crystal; symmetry; case; theory; remark; result
Mn6HgO13; No. 2; -; r2SCAN+U; the magnetic order is undecided; "largest atom-resolved magnetic moment 2.72 μ_B; μ_0M_s 0.29 T; magnitude of the spin polarization at the Fermi level 37 %; energetic preference for ferromagnetism over the lowest-lying alternative ordering -9 meV per magnetic atom"
Si3C5; No. 121; start: r²SCAN; GW (G0W0 from r2SCAN); -; calculated energy band gap 2.43 eV
2H-barium manganite; No. 194; -; HSE06; -; calculated minimum vertical gap between the valence and conduction bands 3.92 eV
ordered FeAs0.25P0.75; No. 6; -; r2SCAN; -; "ρ 6.79 g/cm³; energy relative to the most stable decomposition products 29 meV atom⁻¹; energy of cohesion 4.30 eV per atom; density of states at the Fermi level 0.10 per eV per atom"
NbSc4C4; No. 12; (601) surface; r2SCAN; -; specific surface energy 1.83 J/m^2
Sc2SnTe; P4/nmm; -; r2SCAN; -; formation energy per atom -0.96 eV per atom
CuLu2CsTeSe3; No. 63; -; an optimally tuned hybrid with spin-orbit coupling; -; calculated energy band gap 2.34 eV
ordered SrZr0.5Ti0.5O3; No. 14; -; HSE06; -; calculated energy band gap 4.25 eV
Ni8Fe9Te4; No. 83; -; r2SCAN; -; net spin moment 1.48 Bohr magnetons per atom
SnCu8S6; No. 31; spin polarization neglected; r2SCAN; -; formation energy per atom -0.21 eV per atom
SnBeZnSiN4; No. 82; -; r2SCAN; -; formation energy per atom -0.69 eV per atom
La2O3 (lanthana); No. 12; (40-3) surface; r2SCAN; -; specific surface energy 0.66 J/m^2
AlCa; No. 62; -; r2SCAN; -; average energy of a set of vacancies 1.61 eV
MgFeSi2N4; Pc; (010) surface, slab: large; the study of adsorption in HSE06+D4 (starting from r2SCAN's structures); -; adsorption energy E_ads of CO calculated using HSE06 with the D4 dispersion correction -0.84 eV
Sn3Hf2Sc3; No. 62; -; r2SCAN; -; "ρ 7.63 g/cm³; energy relative to the most stable decomposition products 58 meV atom⁻¹; energy of cohesion 4.89 eV per atom; density of states at the Fermi level 0.64 per eV per atom"
ordered Cs1.5Na0.5PtTe3; No. 12; -; r2SCAN+rVV10; -; cell volume per atom 33.9 Å3/atom
AgAlTe2 (silver aluminum telluride); No. 115; -; r2SCAN+rVV10; -; "ρ 5.36 g/cm³; energy of cohesion 3.35 eV per atom"
Ta2Hf7C6Te3; No. 193; -; r2SCAN; with most of the surface rearranged; "weighted surface energy of the Wulff shape 0.55 J/m^2; proportion of the equilibrium particle surface occupied by the dominant facet type 75 %; particle flatness (Wulff model) 6.13; elongation of the equilibrium morphology 1; Wulff crystal sphericity 0.57; nanoparticle formation energy (size 5 nm) -0.742 eV per atom"
Sc17Mo3TcO36; P1; (001) surface; r2SCAN; -; specific surface energy 0.90 J/m^2
LaBaSe2; No. 166; -; r2SCAN; -; formation energy per atom -2.29 eV per atom
Ca2LiIBr2ClF; No. 2; -; r2SCAN+rVV10; -; "ρ 2.94 g/cm³; energy relative to the most stable decomposition products 92 meV atom⁻¹; energy of cohesion 4.05 eV per atom"
Ca8Ni15SiO40; No. 8; -; r2SCAN+U; -; "ρ 3.76 g/cm³; energy relative to the most stable decomposition products 141 meV atom⁻¹; density of states at the Fermi level 0.14 per eV per atom"
Sn3Lu4O12; No. 2; -; derived from a search for surface states (r2SCAN); may differ on a face or cut of like energy; fraction of the bulk semilocal band gap retained at the surface 88 %
BaAl2C2; P-3m1; (01-11) surface; r2SCAN; -; specific surface energy 0.66 J/m^2
SnO5S; No. 15; -; r2SCAN; -; "modulus of rigidity 39 GPa; elastic modulus 100 GPa"
InHo2Ge2; No. 127; (110) surface; r2SCAN; -; specific surface energy 0.96 J/m^2
Ru2Mg7O9; No. 162; -; r2SCAN; -; "modulus of rigidity 109 GPa; elastic modulus 273 GPa"
Nb2N3; No. 206; (111) surface; r2SCAN; -; specific surface energy 1.09 J/m^2
nordenskiöldine (CaSnB2O6); -; -; r2SCAN+rVV10; -; calculated energy band gap 4.76 eV
Pd5Bi2Te2; P-6m2; -; r2SCAN+rVV10; -; net spin moment 0.00 Bohr magnetons per atom
Zr2Sc2N3; No. 12; (31-1) surface; r2SCAN; -; vacuum work function 2.90 eV
LaAl3 (lanthanum trialuminide); No. 63; (110) surface; r2SCAN; -; specific surface energy 1.08 J/m^2